Simulation summary

[r²SCAN] amorphous mixed oxide of indium, gallium and zinc in the atomic proportions 1:1:2, O atom (bonded to 2 Ga and 1 Zn at 1.81 to 2.02 Å), defect-free, melt-quenched sample 2 (remark: such values missed their lab check; a learned potential made the glass): ¹⁷O quadrupolar coupling constant C_Q = 5.18 MHz, asymmetry ηQ of the quadrupole coupling tensor = 0.61
[r²SCAN] a-InGaZnO4 model prepared by cooling at 270 K/ps, O atom (neighbours Zn at 1.98 Å (which has 5 O), In at 2.05 Å (4 O), In at 2.13 Å (5 O); 2.74 Å from the defect) at interstitial H (charge -1; as H on metal; nearest metals Zn at 1.7 Å, In at 1.9 Å, Ga at 2.9 Å, In at 3.1 Å and Ga at 3.5 Å) (remark: such values missed their lab check; a learned potential made the glass; usually not the lowest form at this charge; includes a lasting rearrangement of the glass): ¹⁷O quadrupolar coupling constant C_Q = 5.73 MHz, asymmetry ηQ of the quadrupole coupling tensor = 0.67
[r²SCAN] amorphous In-Ga-Zn oxide (In:Ga:Zn = 2:2:1), O atom (neighbours Zn at 1.91 Å (which has 4 O), Ga at 2.00 Å (5 O), Zn at 2.06 Å (5 O), In at 2.18 Å (5 O); 2.69 Å from the defect) at interstitial H (charge -1; as H on metal; nearest metals In at 1.9 Å, In at 1.9 Å, Zn at 3.0 Å, Ga at 3.3 Å and In at 3.4 Å) (remark: such values missed their lab check; a learned potential made the glass; usually not the lowest form at this charge): ¹⁷O quadrupolar coupling constant C_Q = 2.17 MHz, asymmetry ηQ of the quadrupole coupling tensor = 0.41
[HSE06 on r²SCAN geometries] amorphous mixed oxide of indium, gallium and zinc in the atomic proportions 4:1:1, O atom (bonded to 3 In and 1 Zn; 2.96 Å from the defect) at an O vacancy holding one H (charge +1; as H on metal; the missing O was bonded to 2 In, 1 Ga and 1 Zn; nearest metals Ga at 2.0 Å, Zn at 2.2 Å, In at 2.4 Å, In at 2.6 Å and In at 2.8 Å) (remark: such values missed their lab check; a learned potential made the glass): ¹⁷O quadrupolar coupling constant C_Q = -2.02 MHz
[r²SCAN] amorphous In-Zn oxide (In:Zn = 1:1), O atom (bonded to 3 In and 1 Zn; 2.60 Å from the defect) at an O vacancy holding one H (charge +1; as H on metal; the missing O was bonded to 4 In; nearest metals In at 2.1 Å, In at 2.2 Å, In at 2.2 Å, In at 2.4 Å and Zn at 3.5 Å) (remark: such values missed their lab check; a learned potential made the glass): ¹⁷O quadrupolar coupling constant C_Q = 1.68 MHz, asymmetry ηQ of the quadrupole coupling tensor = 0.26
[HSE06 on r²SCAN geometries] amorphous mixed oxide of indium, gallium and zinc in the atomic proportions 3:1:1, O atom (bonded to 2 In, 1 Ga and 1 Zn; 3.92 Å from the defect) at interstitial H (charge -1; as H on metal; nearest metals In at 1.9 Å, In at 2.1 Å, In at 2.9 Å, In at 3.2 Å and In at 3.7 Å) (remark: such values missed their lab check; a learned potential made the glass; usually not the lowest form at this charge; includes a lasting rearrangement of the glass): ¹⁷O quadrupolar coupling constant C_Q = 3.11 MHz
[HSE06 on r²SCAN geometries] amorphous mixed oxide of indium, gallium and zinc in the atomic proportions 2:1:1, O atom (bonded to 2 In and 1 Ga; 3.85 Å from the defect) at an O vacancy holding one H (charge -1; as H on metal; the missing O was bonded to 1 In, 1 Ga and 1 Zn; nearest metals In at 2.2 Å, In at 2.6 Å, Ga at 3.3 Å, Zn at 3.6 Å and Ga at 3.8 Å) (remark: such values missed their lab check; a learned potential made the glass; it may ionize in a larger cell; metals trap two of the electrons, and in HSE06 such forms are almost never as stable as charge +1; includes a lasting rearrangement of the glass): ¹⁷O quadrupolar coupling constant C_Q = 5.04 MHz
[HSE06 on r²SCAN geometries] In-Ga-O in the amorphous phase (In:Ga at. ratio 1:1), O atom (bonded to 1 In and 2 Ga; 3.77 Å from the defect) at interstitial H (charge +1; as a hydroxyl; nearest metals Ga at 2.4 Å, In at 2.6 Å, In at 2.6 Å, In at 2.9 Å and In at 3.2 Å) (remark: such values missed their lab check; a learned potential made the glass; the sign means little, as η is near 1): ¹⁷O quadrupolar coupling constant C_Q = 3.72 MHz